{"formula": "HfC (hafnium(IV) carbide)", "sg": "Fm-3m", "case": "silver in an interstitial position", "xc": "r2SCAN", "remark": "not checked against measurements; it pushes an atom of C off its site", "solution energy of Ag relative to bulk Ag [eV]": 8.53}
{"formula": "free-standing (110)-cut membrane of rutile-structured TiO2 (P42/mnm) comprising 6 cationic layers", "case": "2×1 cell, bare, doped with 1 Ca for Ti and 1 O vacancy per 38 Å² cell, dopants in the second cation layer", "xc": "PBEsol on r2SCAN+rVV10 geometries", "remark": "the same calculation in r2SCAN+rVV10 missed its lab check; includes a move of the O vacancy to the surface", "Ca segregation energy relative to the film center, negative when favorable [eV per Ca]": -0.041}
{"formula": "Al2SbAs", "sg": "P-4m2", "case": "Cl on Sb's site, an ordered alloy, in the growth that favours it most, with chemical potentials relative to the elements of -2.47 eV for Cl and -0.48 eV for Sb", "xc": "r2SCAN+rVV10 with HSE06 band edges", "remark": "not checked against measurements", "ΔE_f(q = +2) with the Fermi energy at the VBM [eV]": 0.79, "ΔE_f(q = +1) with the Fermi energy at the VBM [eV]": 1.55, "ΔE_f(q = 0) with the Fermi energy at the VBM [eV]": 1.96, "defect formation enthalpy with the Fermi energy at midgap [eV]": 1.96}
{"formula": "diffusion of the interstitial N along the coincidence interface of RuAl(110) with Si-terminated 3C-SiC(111)", "case": "matched at 13:20 surface cells, rotated by 16.1°, SiC strained by 0.8% and -1.3%", "xc": "PBEsol", "remark": "the same calculation in r2SCAN missed its lab check; an idealized interface", "migration energy along [001] [eV]": 2.09, "migration energy along [1-10] [eV]": 2.09, "lowest-direction migration energy relative to bulk [eV]": 0.29, "migration barrier in the easiest direction minus the bulk's, plus the segregation energy [eV]": -0.89}
{"formula": "CH3CH(CH3)OH(ads) → CH3C(CH3)OH(ads) + H(ads) on Ru(0001) at a PhEt precoverage of 1.3 nm⁻²", "case": "1.59 nm² cell, PhEt: ethylbenzene", "xc": "r2SCAN+rVV10//rev-vdW-DF2", "remark": "the same calculation in rev-vdW-DF2 missed its lab check on clean surfaces' barriers", "forward barrier E_a,fwd, referenced to the adsorbed reactant [eV]": 0.72}
{"formula": "OsSi (osmium monosilicide)", "sg": "Pm-3m", "case": "unsupported (100) film with a thickness of 0.73 nm, made, 5 atomic layers, both faces Si-terminated, 300 K, current along [010]", "xc": "PBEsol + non-self-consistent spin-orbit coupling on rescaled r2SCAN geometries", "remark": "not checked against measurements; a lower magnetic state may have been missed; functionals differ widely on its moments", "G_ball/W [G₀/nm]": 8.33, "ballistic conductance per unit cross-sectional area [×10¹⁵ S/m²]": 0.879, "ballistic conductance per unit area normalised by its bulk value": 2.48, "bulk-normalized conductivity (CRTA, same τ as bulk)": 0.940}
{"formula": "scandium-doped HfO2 in the polar Pca2_1 phase, Sc on 6.25% of cation sites with compensating V_O on 1.56% of O sites", "case": "(001) film at +1% biaxial strain, one quasi-random Hf30Sc2O63 cell, uniform polarization reversal through the tetragonal structure", "xc": "HSE06 on r2SCAN+rVV10 geometries", "remark": "the tetragonal structure is distorted", "calculated VBM–CBM gap (at the transition state) [eV]": 5.6}
{"formula": "MoSi2 (moly disilicide)", "sg": "I4/mmm", "case": "Cl at a vacancy trap on the Mo sublattice, Cl next to 5 Si", "xc": "r2SCAN+rVV10 on rescaled r2SCAN geometries", "remark": "not checked against measurements", "binding energy E_b between the vacancy and the Cl interstitial (zero-point vibrations omitted, positive if binding is favourable) [eV]": 5.92, "vacancy trap binding energy for the chlorine interstitial (attraction positive, r2SCAN ZPVE included) [eV]": 5.93}
{"formula": "amorphous InGaZnO4 with no adsorbates", "case": "band of the rock of CH3 bonded to two Zn (mixed with the motion of the slab's own bonds; the lower in wavenumber of 2 such; one mode per cell) at the reacting site after the step AlMe2* → AlMe* + Me* (earlier: AlMe3 monomer dissociates at its bond to Me), 1.2 nm² cell", "xc": "PBEsol", "remark": "such values missed their lab check in r2SCAN+rVV10; one small patch, and a learned potential made the glass; the product may have lower forms", "harmonic frequency ω [cm^-1]": 586}
{"formula": "gas-phase ligand exchange via proton transfer RuCl4 + (CH3)2NNH2 → Ru(CH3N(CH3)NH)Cl3 + HCl", "xc": "CCSD(T)//ωB97X-D3(BJ)", "remark": "the same calculation in ωB97M-V missed its lab check on transition metals' reaction enthalpies; a ground state's spin is unsure", "enthalpy of reaction at 298 K [kJ/mol]": -85.5}
{"formula": "Ge(100)-(2×1):H with one H on each dimer atom", "case": "etch step (*Ge)GeBr3 + Br(g) → *Ge• + GeBr4(g) (Br• breaking the last Ge-Ge back bond; once the site has reacted with 2 HBr), 1.28 nm² cell", "xc": "r2SCAN+rVV10", "remark": "this method missed its lab check on barriers; a barrierless path may exist; its electronic state is in doubt; semilocal DFT tends to lower or remove radicals' barriers", "ΔE‡ relative to the initial state [eV]": 0.33, "reverse barrier height referenced to the adsorbed products [eV]": 0.83}
{"formula": "fluorinated bixbyite In2O3(111) surface (3.4 bridging F/nm²)", "case": "F atom (in C5HF6O2; bonded to C; one of 6 alike) of reacted hexafluoroacetylacetone (enol) (split into C5HF6O2 (on In) and H (on O)), coverage 0.56 per nm²", "xc": "HSE06 ΔSCF on r2SCAN+rVV10 geometries", "remark": "its lab check passed, but had no case like this; other products may be lower", "BE(F 1s) relative to E_vac of the surface prior to adsorption (single-line experimental calibration) [eV]": 693.64}
{"formula": "Ni on Mo's site beside a vacancy of S in free-standing monolayer 2H-MoS2", "xc": "r2SCAN+rVV10 + spin-orbit coupling", "remark": "such values missed their lab check", "charge-state transition level (-1/-2) referenced to the VBM [eV]": 2.45, "charge-state transition level (-1/-2) under the CBM [eV]": -0.72, "ε(-1/-2) vs. vacuum [eV]": -3.67}
{"formula": "the reaction TiI4* + SiCl3* → TiI3* + SiCl3I* on Si-terminated C49-TiSi2(021) (axes a < c < b)", "xc": "harmonic transition-state theory on r2SCAN+rVV10//rev-vdW-DF2", "remark": "the same calculation in rev-vdW-DF2 missed its lab check on barriers; the surface itself rearranges; the barrier may be too low, as DFT didn't follow the whole path", "common logarithm of the rate constant of the forward reaction in s⁻¹ per site, at 200 °C and unit coverages": -4.8, "common logarithm of the rate constant of the forward reaction in s⁻¹ per site, at 300 °C and unit coverages": -1.7, "common logarithm of the rate constant of the forward reaction in s⁻¹ per site, at 400 °C and unit coverages": 0.5, "lg(k_rev/s⁻¹) at 300 °C, site-normalised, unit coverages": 6.5}
{"formula": "amorphous Ga-Zn-O with Ga:Zn = 1:2", "case": "O atom (bonded to 1 Ga and 3 Zn; 2.46 Å from the defect) at an O vacancy (charge 0; the missing O was bonded to 1 Ga and 2 Zn; nearest metals Ga at 1.5 Å, Zn at 1.5 Å, Zn at 1.9 Å, Ga at 3.0 Å and Zn at 3.3 Å)", "xc": "r2SCAN", "remark": "not checked against measurements; a learned potential made the glass; with the core hole its sign may differ", "O 1s binding energy shift in the initial-state approximation, relative to the O mean in the pristine film [eV]": 0.00, "defect-induced initial-state shift in the O 1s binding energy of the same atom [eV]": 0.23}
{"formula": "isolated Sb adatom on a 1T-ZrS2 monolayer", "xc": "PBEsol", "remark": "the same calculation in r2SCAN+rVV10 missed its lab check on barriers", "lowest-barrier direction's hop activation energy [eV]": 0.401}
{"formula": "a Ge dangling bond (backed by two O and one Ge) near the interface of GeO2 on Ge(001) (model 2)", "case": "1.1 Å into the amorphous GeO2 from interface 1, total charge 0, reaction: Ge-H + H2O → Ge-OH + H2", "xc": "HSE06", "remark": "one path at one site in one model; an end point may not be fully relaxed; the path dips below its end; not checked against measurements", "final-state energy minus the summed energies of the separate neutral passivated site and gas-phase H2O molecule [eV]": 0.49}
{"formula": "the gas-phase protolysis MoO(NH2)3Cl + NH3 → MoO(NH2)4 + HCl", "xc": "r2SCAN-D4//ωB97X-D3(BJ)", "remark": "the same calculation in ωB97M-V missed its lab check on transition metals' reaction enthalpies", "enthalpy of reaction at 298 K [kJ/mol]": 97.4}
{"formula": "ordered Hf0.5Zr0.5O2", "sg": "Pc", "case": "pair made of a strontium-on-hafnium substitution and a tantalum-on-hafnium substitution, polar orthorhombic phase, Hf and Zr in alternate (001) planes, charge -2, spin 1/2, about C1 symmetry, nucleus: Ta with 7 O at 2.02 to 2.33 Å, part of the defect and with the most spin", "xc": "PBEsol on HSE06 geometries", "remark": "transition-metal guests' couplings missed their lab check; much of the isotropic part may be the PAW potential's error; the PAW potential made test molecules' isotropic parts too large; the orbital term is left out, and may be large; the isotropic part lacks core polarization", "isotropic hyperfine coupling constant of ¹⁸¹Ta [MHz]": -238}
{"formula": "zincblende gallium monoarsenide", "case": "palladium-on-gallium substitution, net spin 2 μB at charge -1 and 1 μB at charge -2", "xc": "r2SCAN", "remark": "the spin is unsure; such energies were too low in their lab check", "optical ionization energy (vertical) for electron detrapping from charge -2 [eV]": 0.16, "vertical PL energy, valence band hole captured by the defect at q = -2 [eV]": 0.80}
{"formula": "individual Sn atom on the (111) surface of Pd", "xc": "RPBE", "remark": "the same calculation in r2SCAN+rVV10 missed its lab check on metal adatoms; the slab's magnetism may be an artefact", "adsorption energy referenced to the isolated gas-phase atom (negative if bound) [eV]": -4.272}
{"formula": "the aqueous cleavage of the Si-Ge bond of SiH3-GeH3 (a cluster model of SiGe) by F⁻ with NH4⁺", "case": "3 further explicit waters, etchant at 1 mol/L, its parts already together, associative path", "xc": "r2SCAN-D4/SMD//B3LYP-D4", "remark": "this method missed its lab check", "Gibbs free energy of the reactant complex relative to the separated reactants at 25 °C [kJ/mol]": 32.1, "Gibbs free energy of the first transition state (Si-F bond formation) relative to the separated reactants at 25 °C [kJ/mol]": 67.3, "ΔG of the first intermediate (adduct) vs. separated reactants at 25 °C [kJ/mol]": 48.6, "ΔG of the second intermediate vs. separated reactants (bond broken, new group bound to the center, 25 °C) [kJ/mol]": 67.8, "free-energy change for forming the third intermediate (cleaved bond, new group at the reaction centre) from the separated reactants at 25 °C [kJ/mol]": 70.2, "Gibbs free energy change at 25 °C from the separated reactants to transition state 4 (H-transfer step) [kJ/mol]": 68.9}
{"formula": "otherwise hydrogen-covered germanium (001)-(2×1) surface", "case": "reaction SnH4(g) → SnH3* + H* (dissociative adsorption; SnH3 goes to the Sn atom and H to the Ge atom) at the two atoms of one dimer (bare Ge and bare Sn), 2.56 nm² cell", "xc": "r2SCAN+rVV10", "remark": "the saddle covers only part of the step", "change in activation energy on including ZPE, with the adsorbed state as the initial state [eV]": -0.02, "ZPE correction to the apparent activation barrier, measured from the separated reactants [eV]": 0.01}
{"formula": "reaction Rh(C2H4)2(acac)* → Rh(C2H4)2* + acac* on Rh(111) precovered with 15.9 Zn per nm²", "case": "1.57 nm² cell, acac: acetylacetonate", "xc": "rev-vdW-DF2", "remark": "this method missed its lab check on clean surfaces' barriers; DFT didn't follow the whole path; it binds differently on the clean surface", "ΔΔE_TS (covered − clean, each vs. gas phase) [eV]": 1.88}